| compound | case | functional | electron affinity [eV] |
|---|---|---|---|
| ZrHf2S4Se2 | vanadium dopant on a Zr site in a sheet, 1 in 4 | r²SCAN | 6.01 |